Simulation summary

optB88-vdW//rev-vdW-DF2 run on reaction Pt(CH3)(Cp)* → Pt(Cp)* + CH3* on Si-terminated PtSi(011) (axes b < a < c) (remark: the same calculation in rev-vdW-DF2 missed its lab check; the surface itself rearranges; the saddle is mainly another motion than the bond's breaking) finished: barrier height from the adsorbed reactant to the transition state = 0.39 eV
r²SCAN+rVV10//rev-vdW-DF2 run on SiCl₂* → SiCl* + Cl* on the Si/Ti-terminated C54-TiSi₂(131) surface (lattice parameters a < b < c) (remark: the same calculation in rev-vdW-DF2 missed its lab check) finished: barrier height from the adsorbed reactant to the transition state = 0.02 eV, TS energy vs. gas-phase reactant = -3.84 eV
rev-vdW-DF2 run on dissociation of adsorbed CH₃C(O)CHC(C)O into CH₃C(O)CHCC* and O* on Si-terminated CoSi₂(111) (remark: this method missed its lab check; the surface itself rearranges) finished: barrier height from the adsorbed reactant to the transition state = 0.80 eV
optB88-vdW//rev-vdW-DF2 run on H–acac bond cleavage in adsorbed Hacac to give acac* and H* on the (0001) face of Co, Hacac: acetylacetone (enol), acac: acetylacetonate (remark: the same calculation in rev-vdW-DF2 missed its lab check) finished: barrier height from the adsorbed reactant to the transition state = 0.74 eV, TS energy vs. gas-phase reactant = -0.39 eV
optB88-vdW//rev-vdW-DF2 run on CH₃CHCH₂* → CH₃CCH₂* + H* on Cu(111) (remark: the same calculation in rev-vdW-DF2 missed its lab check) finished: barrier height from the adsorbed reactant to the transition state = 1.46 eV, TS energy vs. gas-phase reactant = 0.99 eV
RPBE//rev-vdW-DF2 run on reaction AlH3(N(CH3)3)* → AlH2(N(CH3)3)* + H* on Al/Ni-terminated NiAl(110) precovered with 6.4 Cl per nm², surface cell area 0.94 nm² (remark: the layer rearranges into a higher form than its reference, and a lower one may exist; the search may have missed a lower arrangement of the layer) finished: barrier height from the adsorbed reactant to the transition state = 0.31 eV, TS energy vs. gas-phase reactant = -1.15 eV, transition-state energy relative to that on the clean surface, both referenced to the gas phase = -0.20 eV
rev-vdW-DF2 run on the reaction CHNH2* → CNH2* + H* on Al-terminated Al3Ti(110) (remark: this method missed its lab check) finished: barrier height from the adsorbed reactant to the transition state = 0.59 eV
RPBE//rev-vdW-DF2 run on reaction iPr-dad* → CH3CH(CH3)NCHCHNC(CH3)CH3* + H* on Al/Co-terminated CoAl(110), iPr-dad: 1,4-diisopropyl-1,4-diazabutadiene finished: barrier height from the adsorbed reactant to the transition state = 0.81 eV, TS energy vs. gas-phase reactant = -0.10 eV